Calculated properties

Ta₂Nb₇ intermetallic [C2/m, no. 12], under an applied pressure of 2 GPa; hybrid DFT (HSE06); electronic DOS in a window of about ±0.2 eV centered on the Fermi energy 1.121 states/eV per atom